Relaxed structures from a DFT study of the reaction AlMe2Cl → AlMeCl* + Me* (dissociative adsorption) on bare monoclinic HfO2(-111)

They can include metastable forms, forms that only their symmetry keeps from distorting, and reference structures, such as a clean host or a free molecule. Many lattices were held, and may come from another functional. Learned potentials proposed many of the starting structures, and made any amorphous part.

A slab (1 Al, 2 C, 1 Cl, 6 H, 36 Hf and 72 O atoms), relaxed in r2SCAN+rVV10 with the first 36 atoms held:
118
Lattice="11.8704 0 0 -4.9449 11.0328 0 0 0 25" pbc="T T F"
O 7.925 3.174 6
O 2.319 6.852 6
O -3.286 10.529 6
O 10.59 0.415 6.448
O 4.985 4.093 6.448
O -0.62 7.771 6.448
O 4.385 0.5 6.553
O -1.22 4.177 6.553
O 5.045 7.855 6.553
O 8.164 0.628 6.949
Hf 9.442 2.306 6.904
O 2.559 4.306 6.949
Hf 3.837 5.984 6.904
O -3.046 7.983 6.949
Hf -1.768 9.662 6.904
O 1.771 1.988 7.136
O 8.036 5.665 7.136
O 2.431 9.343 7.136
Hf 3.791 2.556 7.16
Hf -1.815 6.234 7.16
Hf 4.451 9.911 7.16
Hf 6.25 0.095 7.445
Hf 0.579 0.316 7.425
Hf 0.645 3.773 7.445
Hf 6.844 3.994 7.425
Hf 6.91 7.45 7.445
Hf 1.239 7.671 7.425
O 5.826 2.099 7.943
O 0.221 5.776 7.943
O 6.486 9.454 7.943
O -0.571 2.208 8.154
O 5.695 5.886 8.154
O 0.089 9.564 8.154
O 8.513 3.061 8.492
O 2.908 6.738 8.492
O -2.697 10.416 8.492
O 3.73 2.872 9.128
O -1.872 6.55 9.131
O 4.394 10.237 9.126
O 6.62 0.179 9.5
O 1.031 3.869 9.503
O 7.292 7.528 9.5
O 0.231 0.255 9.736
O 6.489 3.934 9.713
O 0.886 7.615 9.724
Hf 5.49 2.018 10.035
Hf -0.122 5.706 10.031
Hf 6.139 9.384 10.033
O -1.387 4.104 10.213
O 4.894 7.772 10.232
O 4.22 0.418 10.274
Hf -0.274 2.242 10.265
Hf 5.985 5.899 10.259
Hf 0.35 9.592 10.302
Hf 8.534 3.512 10.5
Hf 2.943 7.209 10.477
O -1.605 9.014 10.527
Hf -2.676 10.87 10.517
O 9.655 1.671 10.555
O 4.027 5.364 10.555
Hf 8.367 0.109 10.725
Hf 2.767 3.759 10.739
Hf -2.849 7.421 10.74
O 1.779 1.822 11.041
O 8.028 5.487 11.027
O 2.427 9.194 11
O 7.222 1.926 11.274
O 1.636 5.644 11.284
O -4.008 9.263 11.298
O 4.527 2.944 11.6
O -1.093 6.577 11.633
O 5.154 10.247 11.625
O -0.225 2.731 12.255
O 5.984 6.229 12.304
O 0.322 9.829 12.335
O 8.788 3.544 12.638
O 3.257 7.357 12.688
O -2.422 10.883 12.682
O 2.427 3.698 12.805
O -3.254 7.294 12.802
O 3.052 11.018 12.784
Hf 2.025 9.097 13.171
Hf 1.395 1.764 13.328
Hf 7.732 5.368 13.308
Hf 2.007 5.692 13.336
Hf 7.58 1.959 13.419
Hf -3.654 9.303 13.35
O 0.201 0.066 13.645
O 5.604 1.398 13.644
Hf 4.465 3.194 13.573
Hf -1.143 6.891 13.605
Hf 5.107 10.614 13.595
O 6.485 3.73 13.705
O 0.895 7.447 13.705
Hf -1.17 3.46 13.845
O 0.122 5.13 13.804
O 6.199 8.783 13.815
Hf 5.152 6.984 13.898
O 9.614 1.569 14.032
Hf -0.673 10.866 14.042
O -1.783 8.823 14.137
O 3.867 5.276 14.232
O 3.23 1.746 14.267
O -2.304 5.329 14.303
O 3.697 9.418 14.678
O 0.329 2.585 14.761
O 6.677 6.21 14.783
O 1.13 9.973 14.786
Al 2.486 10.088 15.893
Cl 7.565 1.304 16.068
C -1.251 10.773 16.199
H -2.331 10.92 16.357
H 4.184 0.56 16.745
H -0.972 9.829 16.679
H 2.261 8.202 17.592
C 2.502 9.27 17.643
H 3.467 9.359 18.151
H 1.751 9.736 18.289

A slab (1 Al, 2 C, 1 Cl, 6 H, 36 Hf and 72 O atoms), relaxed in r2SCAN+rVV10 with the first 36 atoms held:
118
Lattice="11.8704 0 0 -4.9449 11.0328 0 0 0 25" pbc="T T F"
O 7.924 3.174 6
O 2.319 6.852 6
O -3.286 10.529 6
O 10.59 0.416 6.448
O 4.985 4.093 6.448
O -0.62 7.771 6.448
O 4.385 0.5 6.553
O -1.22 4.177 6.553
O 5.045 7.855 6.553
O 8.164 0.628 6.949
Hf 9.442 2.306 6.904
O 2.559 4.306 6.949
Hf 3.837 5.984 6.904
O -3.046 7.983 6.949
Hf -1.768 9.662 6.904
O 1.771 1.988 7.136
O 8.036 5.665 7.136
O 2.431 9.343 7.136
Hf 3.79 2.556 7.16
Hf -1.815 6.234 7.16
Hf 4.451 9.911 7.16
Hf 6.25 0.095 7.445
Hf 0.579 0.316 7.425
Hf 0.645 3.773 7.445
Hf 6.844 3.994 7.425
Hf 6.91 7.45 7.445
Hf 1.239 7.671 7.425
O 5.826 2.098 7.943
O 0.221 5.776 7.943
O 6.486 9.454 7.943
O -0.571 2.208 8.154
O 5.695 5.886 8.154
O 0.09 9.564 8.154
O 8.513 3.06 8.492
O 2.908 6.738 8.492
O -2.697 10.416 8.492
O 3.729 2.891 9.133
O -1.868 6.569 9.123
O 4.412 10.255 9.122
O 6.624 0.193 9.496
O 1.039 3.863 9.505
O 7.293 7.537 9.498
O 0.235 0.263 9.737
O 6.489 3.939 9.721
O 0.878 7.613 9.738
Hf 5.478 2.031 10.024
Hf -0.11 5.705 10.036
Hf 6.148 9.379 10.032
O 4.209 0.427 10.219
O -1.386 4.1 10.174
O 4.881 7.779 10.2
Hf -0.275 2.249 10.271
Hf 5.981 5.916 10.273
Hf 0.351 9.609 10.293
Hf 8.545 3.538 10.492
Hf 2.937 7.186 10.48
Hf -2.673 10.885 10.52
O 9.655 1.676 10.572
O 4.038 5.351 10.568
O -1.584 9.022 10.574
Hf 8.382 0.104 10.702
Hf -2.846 7.425 10.729
Hf 2.758 3.767 10.766
O 8.018 5.503 11.029
O 2.442 9.195 10.952
O 1.767 1.834 11.061
O 7.223 1.926 11.264
O 1.634 5.616 11.297
O -3.994 9.281 11.291
O 4.516 2.897 11.631
O -1.15 6.507 11.613
O 5.168 10.235 11.631
O -0.251 2.752 12.273
O 6.005 6.362 12.295
O 0.398 10.019 12.311
O 8.838 3.558 12.61
O 3.265 7.332 12.649
O -2.388 10.916 12.689
O 2.404 3.716 12.838
O -3.227 7.334 12.806
O 3.099 11.02 12.774
Hf 2.049 9.1 13.081
Hf 1.41 1.798 13.334
Hf 7.605 1.982 13.317
Hf 7.709 5.422 13.311
O 0.817 7.489 13.332
Hf -3.616 9.338 13.339
Hf 2.013 5.726 13.404
O 0.197 0.113 13.599
Hf 4.485 3.23 13.593
O 6.508 3.761 13.612
Hf -1.159 6.91 13.572
Hf 5.13 10.614 13.596
O 6.28 8.832 13.84
O 5.725 1.431 13.9
Hf -1.175 3.497 13.87
O 0.117 5.175 13.887
Hf 5.117 7.07 13.914
O 3.974 5.226 14.115
O -1.733 8.859 14.133
Hf -0.606 10.89 14.071
O 9.469 1.582 14.207
O 3.269 1.737 14.264
O -2.329 5.341 14.302
O 3.827 9.193 14.531
O 0.316 2.588 14.77
O 6.646 6.244 14.777
O 1.267 9.851 14.808
Al 2.569 9.298 15.863
Cl 2.363 7.018 15.981
C -1.099 10.752 16.243
H -2.169 10.925 16.438
H -0.832 9.787 16.687
H 4.382 0.507 16.793
H 8.25 0.13 17.427
C 3.016 10.113 17.551
H 3.845 9.603 18.051
H 2.162 10.095 18.235
